{"formula": "monoclinic In5Ag4AuSn2", "sg": "Cm", "xc": "r2SCAN", "density of states N(E) averaged over approximately E_F ± 0.4 eV [states/eV per atom]": 0.385}
{"formula": "GeSb2Te4", "sg": "R-3m", "xc": "LDA", "density of states N(E) averaged over approximately E_F ± 0.4 eV [states/eV per atom]": 0.476}
{"formula": "hexagonal VNb4Se8", "sg": "P6_3/mmc", "case": "I atom occupying a Se lattice site (I_{Se}) (3-fold site), 1 in every 16 substituted", "xc": "PBEsol", "density of states N(E) averaged over approximately E_F ± 0.4 eV [states/eV per atom]": 0.330, "spin polarization near the Fermi level [%]": 34.22, "total spin magnetic moment of the cell [Bohr magnetons]": 3.629, "maximum site-projected spin moment [Bohr magnetons]": 1.648}
{"formula": "hexagonal MoTaS4", "sg": "P-6m2", "case": "I atom occupying a S lattice site (I_{S}) (next to 3 Mo), 1 in every 36 substituted", "xc": "r2SCAN", "density of states N(E) averaged over approximately E_F ± 0.4 eV [states/eV per atom]": 0.277}